Compound & Symmetry & Method & Remark & Result \\
\hline
BaNiIn2 & Cmcm, No. 63 & r2SCAN & - & states at the Fermi level per eV per atom of its element (Ba 5d) 0.45; states at the Fermi level per eV per atom of its element (Ni 3d) 0.52; states at the Fermi level per eV per atom of its element (In 5s) 0.043; states at the Fermi level per eV per atom of its element (In 5p) 0.46 \\
CsCa(NO2)3 & R3 & r2SCAN & - & electron mass (in the ab plane) 6.2 m_e; electron mass (along c) 7.4 m_e \\
Ag4PdF5 & I4/m & r2SCAN & - & elastic constant (C16) -1.0 GPa \\
C7H9BO3 & P21/c & HSE06 & - & theoretical band gap 4.62 eV \\
Y6NiRu5 & Cmmm, No. 65 & r2SCAN & - & volume 19.5 Å³/atom \\
Mo3CrB4 & Imm2, No. 44 & r2SCAN & - & net moment 0.00 μB/atom \\
Ho4Ni2InGe4 & C2/m, No. 12 & r2SCAN & - & electrons per atom (filled shells, Ho 5d) 2.2; band centre from the Fermi level (filled shells, Ho 5d) -2.61 eV; electrons per atom (filled shells, Ni 3d) 8.9; band centre from the Fermi level (filled shells, Ni 3d) -1.99 eV; electrons per atom (filled shells, In 5s) 1.1; band centre from the Fermi level (filled shells, In 5s) -6.10 eV \\
AgMnSe2 & Pm, No. 6 & r²SCAN shifted to the HSE06 gap & - & theoretical onset above band gap 0.61 eV; onset of direct absorption at 10 per μm 1.57 eV; direct absorption at 589 nm 29 per μm; efficiency of an ideal solar cell 0.5 μm thick by direct absorption 12.3 % \\
Cs2YPuSe4 & P2/m, No. 10 & r²SCAN+rVV10 & - & net moment 0.62 μB/atom \\
Pd2PtAu & R3m, No. 160 & r2SCAN & - & theoretical band gap with spin-orbit coupling 0.00 eV \\
Ba2RuO2Se2 & C2/m & r2SCAN & - & largest spin moment within a sphere 1.11 μB \\
Ca8Al2Bi & Immm, No. 71 & r2SCAN & - & mean Bader charge (Ca) 1.11 e; mean Bader charge (Al) -3.25 e; mean Bader charge (Bi) -2.41 e \\
Na2AgP2O7 & C2/c, No. 15 & r2SCAN & - & electron density of states mass 18 m_e; effective density of conduction states at 300 K 2e+21 per cm³; distance to the next conduction band of its spin 3.18 eV; hole mass 29 m_e; hole density of states mass 18 m_e; effective density of valence states at 300 K 1.8e+21 per cm³ \\
Rb2K2RuO4 & C2/m, No. 12 & r2SCAN & - & electrons per atom (filled shells, Rb 4p) 5.9; band centre from the valence band top (filled shells, Rb 4p) -11.18 eV; electrons per atom (filled shells, K 3p) 5.9; band centre from the valence band top (filled shells, K 3p) -13.62 eV; electrons per atom (filled shells, Ru 4d) 6.0; band centre from the valence band top (filled shells, Ru 4d) -3.17 eV \\
Cs2Mg3H8 & C2/m, No. 12 & r2SCAN & - & energy above hull 34 meV/atom; cohesive energy 2.22 eV/atom; density 2.64 g/cm³ \\
Y4RhTe2S & P2/m, No. 10 & r²SCAN+rVV10 & - & mean Bader charge (Y) 1.70 e; mean Bader charge (Rh) -2.36 e; mean Bader charge (Te) -1.41 e; mean Bader charge (S) -1.63 e \\
Sr2Cu2In & Immm, No. 71 & r2SCAN & metallic, and in good metals electrons carry most of the heat & electronic thermal conductivity by Wiedemann Franz at 300 K 24 W/(m K); bulk over shear modulus 2.11; longitudinal sound speed 3.55 km/s; transverse sound speed 1.91 km/s; mean sound speed 2.14 km/s; Debye temperature 216 K; minimum lattice thermal conductivity 0.47 W/(m K) \\
MnCu5Au4 & C2/m, No. 12 & r2SCAN & - & resistivity times mean free path along worst axis 13.9 ×10⁻¹⁶ Ω m² \\
Hf2NiPdCu2Al2 & P-4m2, No. 115 & r2SCAN & - & interband ε2 (3 eV) 13; interband ε2 (5 eV) 12 \\
Sr3AlP3 & Pnma, No. 62 & r²SCAN+rVV10 & - & energy of formation -1.25 eV/atom \\
AgCrTiS4 & P1, No. 1 & r2SCAN & - & electrons per atom (filled shells, Ag 4d) 9.8; band centre from the valence band top (filled shells, Ag 4d) -3.29 eV; electrons per atom (filled shells, Cr 3d) 4.7; band centre from the valence band top (filled shells, Cr 3d) -2.22 eV; electrons per atom (filled shells, Ti 3d) 2.6; band centre from the valence band top (filled shells, Ti 3d) -3.09 eV \\
RbKFe4S6 & Amm2, No. 38 & r2SCAN & - & energy above hull 1 meV/atom; cohesive energy 4.08 eV/atom; density 3.16 g/cm³ \\
PdAuZnAl & F-43m, No. 216 & r2SCAN & - & states at the Fermi level per eV per atom of its element (Pd 4d) 0.19; states at the Fermi level per eV per atom of its element (Au 5d) 0.073; states at the Fermi level per eV per atom of its element (Zn 3d) 0.007; states at the Fermi level per eV per atom of its element (Al 3p) 0.37 \\
SrPd2In & R-3m, No. 166 & r2SCAN & - & resistivity times mean free path along worst axis 23.6 ×10⁻¹⁶ Ω m² \\